Crystal & Symmetry & Functional & Colour CIELAB (L*) & Colour CIELAB (a*) & Colour CIELAB (b*) & Colour CIELAB (C*) \\
\hline
platinum & - & r2SCAN & 91 & 0.00 & 4 & 4 \\
Hf2GeSi & Amm2 & r2SCAN & 75 & 1 & 1 & 1 \\
Ta4Nb4Mo3 & C2/m & r2SCAN & 80 & 0.00 & 2 & 2 \\
tetragonal Ir3AuZn4 & I4/mmm, no. 139 & r2SCAN & 79 & 0.00 & 2 & 2 \\
Mg8IrPd2 & Immm & r2SCAN & 82 & 4 & 3 & 5 \\
monoclinic USc2NbC4 & P2/m, no. 10 & r2SCAN & 74 & -3 & 2 & 4 \\
Th2In & I4/mcm & r2SCAN & 87 & -3 & 1 & 3 \\
monoclinic Ba5Pt5Zn2 & C2/m, no. 12 & r2SCAN & 71 & 0.00 & 1 & 1 \\
orthorhombic Ca2RhIrGe2 & Ibam, no. 72 & r2SCAN & 74 & -4 & 10 & 11 \\
CuMo6Se6 & C2/m & r2SCAN+rVV10 & 71 & -1 & -3 & 3 \\
orthorhombic TiMoAuAl & Pmmm, no. 47 & r2SCAN & 76 & 3 & -2 & 3 \\
cubic Ti2IrPd & Fm-3m, no. 225 & r2SCAN & 68 & 4 & -3 & 5 \\
orthorhombic TbMnSi & Pnma, no. 62 & r2SCAN & 73 & -3 & -1 & 4 \\
RbLiSnSb2 & I-4m2 & r2SCAN+rVV10 & 66 & -2 & -7 & 7 \\
monoclinic BaPt2Ge2 & C2/c, no. 15 & r2SCAN & 73 & 1 & 4 & 4 \\
orthorhombic Pd3Au2Sn & Cmmm, no. 65 & r2SCAN & 80 & 2 & 7 & 7 \\
MgCoZn2 & I4/mmm & r2SCAN & 80 & 0.00 & -3 & 3 \\
MnPd2Pt5 & I4/mmm & r2SCAN & 88 & -1 & 5 & 5 \\
hexagonal Y2CuGa2Ge & P-6m2, no. 187 & r2SCAN & 72 & 3 & 7 & 7 \\
orthorhombic ordered Sr0.5Ca0.5Ni & Amm2, no. 38 & r2SCAN & 75 & 0.00 & -3 & 3 \\
tetragonal Y2AgO4 & I4/mmm, no. 139 & r2SCAN & 36 & 39 & 3 & 39 \\
tetragonal Cu4TeSeS2 & I-4, no. 82 & r2SCAN & 86 & -3 & 65 & 66 \\
orthorhombic NbCr2P & Cmcm, no. 63 & r2SCAN & 78 & 2 & 0.00 & 2 \\
tetragonal Ca3ScPd4 & P4/mmm, no. 123 & r2SCAN & 83 & 3 & 16 & 17 \\
tetragonal MgRh2Sn2 & P4/mbm, no. 127 & r2SCAN & 75 & 0.00 & 7 & 7 \\
tetragonal NbNi4Al5 & P4/mmm, no. 123 & r2SCAN & 76 & 4 & 3 & 5 \\
AlB2-type ThAl2 & - & r2SCAN & 80 & 3 & -3 & 4 \\
orthorhombic ScMoSi & Pnma, no. 62 & r2SCAN & 77 & 1 & 0.00 & 1 \\
cubic LaRh3C & Pm-3m, no. 221 & r2SCAN & 77 & -6 & 11 & 12 \\
monoclinic Sr3Au3Zn8 & C2/m, no. 12 & r2SCAN & 85 & 2 & 3 & 4 \\
hexagonal Ca2RhIn3 & P63/mmc, no. 194 & r2SCAN & 79 & 2 & 0.00 & 2 \\
ZnIn5S8 & F-43m & r2SCAN & 49 & -1 & -10 & 10 \\